Computed values

With DD-PBE0 on HSE06 geometries, we obtain for V_Al in alpha-Al2O3 (charge +1, spin 1, about C1 symmetry) (remark: the state is in doubt) a total net spin on aluminum atoms of -0.03 electrons and a total net spin on oxygen atoms of 2.03 electrons.